## isolated Nb adatom on Pt(111) at an A step (square microfacet)
RPBE results
remark: the same calculation in r2SCAN+rVV10 missed its lab check on barriers; the adatom is metastable, as it's lower once it enters or rearranges the surface
terrace hopping barrier, upper terrace: 0.118 eV
barrier to adatom hopping along the ascending step edge, on the lower terrace side: 0.914 eV
hopping barrier for interlayer transport down the step, measured from the upper-edge site: 1.201 eV
Ehrlich-Schwoebel (ES) barrier, hopping mechanism, as descent saddle minus terrace saddle: 0.959 eV
step-descent barrier by exchange, from the upper step edge: 0.015 eV
ES barrier for descent by exchange, E$_{saddle}$(step) − E$_{saddle}$(terrace): -0.227 eV